First-principles data

1. Mn₂SnS₄ (space group Cmmm, no. 65), +2.25% shear deformation between [010] and [100]: MACE-MPA-0 (machine-learned potential) (remark: without LO-TO splitting) top zone-centre optical mode 282 cm-1